Simulation summary

| Crystal | Space group | Case | Method | Result |
|---|---|---|---|---|
| SrCa2GeI2 | Fddd | (010) surface, slab: large | the study of adsorption in HSE06 (starting from r2SCAN+rVV10's structures) | adsorption energy E_ads of CO calculated with the HSE06 hybrid functional -0.61 eV |
| Sr7EuMg8O16 | Pm | - | r²SCAN | crystal density 4.78 g/cm3; decomposition energy (negative if stable) 92 meV/atom; cohesive energy 5.19 eV/atom |